Computed values

We ran r²SCAN on Zr3Pd2Zn in P4mm and found that its EFG Vzz (Zn) is -0.38 ×10²¹ V/m², its EFG asymmetry parameter η at the Zn site is 0.00, its size of the Zn NMR quadrupolar coupling CQ is 1.11 MHz and its highest NQR transition frequency for Zn is 0.332 MHz.

We ran r²SCAN+rVV10 on TlAs4O6Br in P6/mmm and found that its EFG Vzz (O) is 9.99 ×10²¹ V/m², its EFG asymmetry parameter η at the O site is 0.87, its size of the O NMR quadrupolar coupling CQ is 6.19 MHz, its highest NQR transition frequency for O is 1.67 MHz, its EFG Vzz (Br) is 1.07 ×10²¹ V/m² and its EFG asymmetry parameter η at the Br site is 0.00.

When monoclinic LiAgHfTe3 in P21/m, #11 is calculated with r²SCAN+rVV10, the EFG Vzz (Hf) is -8.41 ×10²¹ V/m², the EFG asymmetry parameter η at the Hf site is 0.95, the size of the Hf NMR quadrupolar coupling CQ is 685 MHz and the highest NQR transition frequency for Hf is 132 MHz.

When orthorhombic LaPd2Al4 in Pnma, #62 is calculated with r²SCAN, the EFG Vzz (La) is 4.25 ×10²¹ V/m², the EFG asymmetry parameter η at the La site is 0.62, the size of the La NMR quadrupolar coupling CQ is 21.2 MHz and the highest NQR transition frequency for La is 4.36 MHz.

We ran r²SCAN on AgZn(SeO4)2 in C2/m and found that its EFG Vzz (Ag) is 14.3 ×10²¹ V/m², its EFG asymmetry parameter η at the Ag site is 0.33, its EFG Vzz (Zn) is -3.50 ×10²¹ V/m², its EFG asymmetry parameter η at the Zn site is 0.24, its size of the Zn NMR quadrupolar coupling CQ is 10.3 MHz and its highest NQR transition frequency for Zn is 3.07 MHz.

We ran r²SCAN+rVV10 on Fr5AgO2Se in P4/mmm and found that its EFG Vzz (Se) is -0.79 ×10²¹ V/m² and its EFG asymmetry parameter η at the Se site is 0.00.

When orthorhombic SnTe2Se in Cmcm, #63 is calculated with r²SCAN+rVV10, the EFG Vzz (Sn) is -2.10 ×10²¹ V/m², the EFG asymmetry parameter η at the Sn site is 0.04, the EFG Vzz (Se) is -10.8 ×10²¹ V/m² and the EFG asymmetry parameter η at the Se site is 0.28.

We ran r²SCAN+U on chlorothionite K2Cu(SO4)Cl2 and found that its EFG Vzz (Cu) is -13.6 ×10²¹ V/m², its EFG asymmetry parameter η at the Cu site is 0.05, its size of the Cu NMR quadrupolar coupling CQ is 72.1 MHz, its highest NQR transition frequency for Cu is 36.1 MHz, its EFG Vzz (S) is 2.19 ×10²¹ V/m² and its EFG asymmetry parameter η at the S site is 0.82.

When rhombohedral Pb2SbAt in R-3m, #166 is calculated with r²SCAN+rVV10, the EFG Vzz (At) is 23.4 ×10²¹ V/m² and the EFG asymmetry parameter η at the At site is 0.00.

We ran r²SCAN+U on monoclinic KCaPu2Br8 in P2/m, #10 and found that its EFG Vzz (K) is -0.60 ×10²¹ V/m², its EFG asymmetry parameter η at the K site is 0.34, its size of the K NMR quadrupolar coupling CQ is 0.880 MHz, its highest NQR transition frequency for K is 0.449 MHz, its EFG Vzz (Ca) is 1.90 ×10²¹ V/m² and its EFG asymmetry parameter η at the Ca site is 0.17.

When tetragonal CaAg2BiSb in P4/nmm, #129 is calculated with r²SCAN+rVV10, the EFG Vzz (Ca) is 1.36 ×10²¹ V/m², the EFG asymmetry parameter η at the Ca site is 0.00, the size of the Ca NMR quadrupolar coupling CQ is 1.34 MHz, the highest NQR transition frequency for Ca is 0.288 MHz, the EFG Vzz (Bi) is -36.8 ×10²¹ V/m² and the EFG asymmetry parameter η at the Bi site is 0.00.

We ran r²SCAN on orthorhombic TaMoNi6 in Pmm2, #25 and found that its EFG Vzz (Ta) is 7.81 ×10²¹ V/m², its EFG asymmetry parameter η at the Ta site is 0.07, its size of the Ta NMR quadrupolar coupling CQ is 599 MHz, its highest NQR transition frequency for Ta is 128 MHz, its EFG Vzz (Mo) is -3.08 ×10²¹ V/m² and its EFG asymmetry parameter η at the Mo site is 0.87.

We ran r²SCAN on hexagonal Ti4CuZnC2 in P-6m2, #187 and found that its EFG Vzz (Cu) is -4.63 ×10²¹ V/m², its EFG asymmetry parameter η at the Cu site is 0.00, its size of the Cu NMR quadrupolar coupling CQ is 24.6 MHz, its highest NQR transition frequency for Cu is 12.3 MHz, its EFG Vzz (Zn) is -10.7 ×10²¹ V/m² and its EFG asymmetry parameter η at the Zn site is 0.00.

We ran r²SCAN on monoclinic Pd2Ag8Au in C2/m, #12 and found that its EFG Vzz (Pd) is 1.17 ×10²¹ V/m², its EFG asymmetry parameter η at the Pd site is 0.11, its size of the Pd NMR quadrupolar coupling CQ is 18.7 MHz and its highest NQR transition frequency for Pd is 5.61 MHz.

We ran r²SCAN on tetragonal Hf2TaRu5Si2 in P4/mbm, #127 and found that its EFG Vzz (Hf) is 9.86 ×10²¹ V/m², its EFG asymmetry parameter η at the Hf site is 0.64, its size of the Hf NMR quadrupolar coupling CQ is 803 MHz, its highest NQR transition frequency for Hf is 165 MHz, its EFG Vzz (Ta) is -1.20 ×10²¹ V/m² and its EFG asymmetry parameter η at the Ta site is 0.00.

We ran r²SCAN+U on orthorhombic RbPaVO4 in Imma, #74 and found that its EFG Vzz (Rb) is 6.94 ×10²¹ V/m², its EFG asymmetry parameter η at the Rb site is 0.91, its size of the Rb NMR quadrupolar coupling CQ is 22.4 MHz, its highest NQR transition frequency for Rb is 12.6 MHz, its EFG Vzz (V) is 2.07 ×10²¹ V/m² and its EFG asymmetry parameter η at the V site is 0.88.

We ran r²SCAN+U on orthorhombic Ba4FeTa10O30 in Imm2, #44 and found that its EFG Vzz (Fe) is 17.7 ×10²¹ V/m² and its EFG asymmetry parameter η at the Fe site is 0.34.

When La4BiNTe in Cmcm is calculated with r²SCAN+rVV10, the EFG Vzz (Bi) is -11.4 ×10²¹ V/m², the EFG asymmetry parameter η at the Bi site is 0.02, the size of the Bi NMR quadrupolar coupling CQ is 116 MHz, the highest NQR transition frequency for Bi is 19.4 MHz, the EFG Vzz (N) is -0.09 ×10²¹ V/m² and the EFG asymmetry parameter η at the N site is 0.99.

We ran r²SCAN on Ca2Mg3Zn in R-3m and found that its EFG Vzz (Ca) is -0.64 ×10²¹ V/m², its EFG asymmetry parameter η at the Ca site is 0.00, its size of the Ca NMR quadrupolar coupling CQ is 0.627 MHz, its highest NQR transition frequency for Ca is 0.134 MHz, its EFG Vzz (Mg) is -0.25 ×10²¹ V/m² and its EFG asymmetry parameter η at the Mg site is 0.41.

We ran r²SCAN on KBe2AsH2 in Cmcm and found that its EFG Vzz (K) is 0.48 ×10²¹ V/m², its EFG asymmetry parameter η at the K site is 0.53, its size of the K NMR quadrupolar coupling CQ is 0.703 MHz, its highest NQR transition frequency for K is 0.367 MHz, its EFG Vzz (Be) is -0.196 ×10²¹ V/m² and its EFG asymmetry parameter η at the Be site is 0.28.

When monoclinic BiCoO(PO4) in P21/c, #14 is calculated with r²SCAN+U, the EFG Vzz (Bi) is -65.9 ×10²¹ V/m², the EFG asymmetry parameter η at the Bi site is 0.48, the size of the Bi NMR quadrupolar coupling CQ is 673 MHz, the highest NQR transition frequency for Bi is 110 MHz, the EFG Vzz (Co) is 9.49 ×10²¹ V/m² and the EFG asymmetry parameter η at the Co site is 0.39.

When tetragonal ordered Ti2In0.5Ga2.5 in P4/m, #83 is calculated with r²SCAN, the EFG Vzz (Ti) is 2.62 ×10²¹ V/m², the EFG asymmetry parameter η at the Ti site is 0.74, the size of the Ti NMR quadrupolar coupling CQ is 15.7 MHz, the highest NQR transition frequency for Ti is 3.16 MHz, the EFG Vzz (In) is -11.3 ×10²¹ V/m² and the EFG asymmetry parameter η at the In site is 0.00.

We ran r²SCAN on monoclinic Sc2Pd5Au5 in C2/m, #12 and found that its EFG Vzz (Sc) is 0.69 ×10²¹ V/m², its EFG asymmetry parameter η at the Sc site is 0.52, its size of the Sc NMR quadrupolar coupling CQ is 3.67 MHz and its highest NQR transition frequency for Sc is 0.764 MHz.

We ran r²SCAN on cubic HfNiCu4 in F-43m, #216 and found that its EFG Vzz (Hf) is 0.00 ×10²¹ V/m², its EFG Vzz (Ni) is 0.00 ×10²¹ V/m², its EFG Vzz (Cu) is -2.63 ×10²¹ V/m², its EFG asymmetry parameter η at the Cu site is 0.00, its size of the Cu NMR quadrupolar coupling CQ is 14.0 MHz and its highest NQR transition frequency for Cu is 7.01 MHz.

When Hf3CSe3 in P21/m is calculated with r²SCAN, the EFG Vzz (C) is -0.34 ×10²¹ V/m² and the EFG asymmetry parameter η at the C site is 0.07.

When PdAu3In2 in C2/m is calculated with r²SCAN, the EFG Vzz (Pd) is -5.60 ×10²¹ V/m², the EFG asymmetry parameter η at the Pd site is 0.45, the size of the Pd NMR quadrupolar coupling CQ is 89.4 MHz and the highest NQR transition frequency for Pd is 25.9 MHz.

We ran r²SCAN on Hf6C2ON3 in C2/m and found that its EFG Vzz (C) is -0.20 ×10²¹ V/m², its EFG asymmetry parameter η at the C site is 0.61, its EFG Vzz (O) is 0.73 ×10²¹ V/m², its EFG asymmetry parameter η at the O site is 0.48, its size of the O NMR quadrupolar coupling CQ is 0.451 MHz and its highest NQR transition frequency for O is 0.130 MHz.

When trigonal Cs3CaPb2Cl9 in P-3m1, #164 is calculated with r²SCAN+rVV10, the EFG Vzz (Ca) is 0.041 ×10²¹ V/m², the EFG asymmetry parameter η at the Ca site is 0.00, the size of the Ca NMR quadrupolar coupling CQ is 0.040 MHz, the highest NQR transition frequency for Ca is 0.009 MHz, the EFG Vzz (Pb) is -0.24 ×10²¹ V/m² and the EFG asymmetry parameter η at the Pb site is 0.00.

We ran r²SCAN on tetragonal V2MoAl in P4/mmm, #123 and found that its EFG Vzz (V) is -2.95 ×10²¹ V/m², its EFG asymmetry parameter η at the V site is 0.00, its size of the V NMR quadrupolar coupling CQ is 3.71 MHz, its highest NQR transition frequency for V is 0.795 MHz, its EFG Vzz (Mo) is 6.32 ×10²¹ V/m² and its EFG asymmetry parameter η at the Mo site is 0.00.

When triclinic AuSe6Br2 in P-1, #2 is calculated with r²SCAN+rVV10, the EFG Vzz (Br) is 34.2 ×10²¹ V/m², the EFG asymmetry parameter η at the Br site is 0.09, the size of the Br NMR quadrupolar coupling CQ is 256 MHz and the highest NQR transition frequency for Br is 128 MHz.

When orthorhombic Pd2AgAu5 in Pbam, #55 is calculated with r²SCAN, the EFG Vzz (Pd) is -0.70 ×10²¹ V/m², the EFG asymmetry parameter η at the Pd site is 0.40, the size of the Pd NMR quadrupolar coupling CQ is 11.1 MHz, the highest NQR transition frequency for Pd is 3.24 MHz, the EFG Vzz (Ag) is 0.87 ×10²¹ V/m² and the EFG asymmetry parameter η at the Ag site is 0.43.

We ran r²SCAN+U on RbVOF3 in Pbam and found that its EFG Vzz (Rb) is 2.76 ×10²¹ V/m², its EFG asymmetry parameter η at the Rb site is 0.08, its size of the Rb NMR quadrupolar coupling CQ is 8.91 MHz, its highest NQR transition frequency for Rb is 4.46 MHz, its EFG Vzz (V) is -4.26 ×10²¹ V/m² and its EFG asymmetry parameter η at the V site is 0.43.